Simulation summary

With r²SCAN, we obtain for the La1 Nb1 Si3(11-20) surface (#194) (9.3 Å film) a computed band gap of 0.00 eV.

Calculations on Mn5 Nb6 Ru1 (#71) with HSE06 yield a computed band gap of 0.00 eV.

With HSE06, we obtain for As1 Cr3 Hf3 P2 (#189) a computed band gap of 0.00 eV.

With HSE06, we obtain for the Co1 Ni2(100) surface (#15) (8.0 Å film) a computed band gap of 0.00 eV.